DFT results

[r2SCAN] BaIn2Ga2(100) surface (I4/mmm), 4.7 Å thick layer: vacuum work function = 3.59 eV